First-principles data

barium ruthenium oxide (BaRu2O8) [P-1], N_O defect (site 3 of 3), 1 out of 24 by DFT-PBEsol (remark: doubtful: it relaxed to a cell whose proportions differ from the given one's by over 8%) → substitution energy E_sub 2.3 eV